First-principles data

Task: estimate the transition-state theory on optB88-vdW//r²SCAN+rVV10 (no better than guessing on published processes) result for the initial uptake of B2H6 with no inhibitor on bare Si(100), with buckled dimers (p(2×2)) versus amorphous Si2N2O with 1.7 NH2, 3.4 OH and 3.4 NH per nm² (precursor supplied at 10 Pa) (remark: r2SCAN+rVV10 missed its lab check on sticking probabilities; first steps on ideal surfaces, not a film's selectivity; one patch of a glass that a learned potential made; the limits are for a further step that takes 1 s or no time; the slab has a lower form; this approach missed its lab check on selectivity; uptake on Si2N2O may be too low; uptake on bare Si may be too low).
Answer: lower limit of log10 of the uptake rate on bare Si over that on Si2N2O (400 °C) 2.9, lower limit of log10 of the uptake rate on bare Si over that on Si2N2O (500 °C) 0.9, lower limit of log10 of the uptake rate on bare Si over that on Si2N2O (600 °C) -0.7, upper limit of log10 of the uptake rate on bare Si over that on Si2N2O (400 °C) 5.5, upper limit of log10 of the uptake rate on bare Si over that on Si2N2O (500 °C) 4.8 and upper limit of log10 of the uptake rate on bare Si over that on Si2N2O (600 °C) 4.2